Simulation summary

## Pt<sub>2</sub>Cu<sub>5</sub>Ag (space group #139)
r2SCAN+D3(BJ)-ATM+SOC results
calculated band gap E<sub>g</sub>: 0.0 eV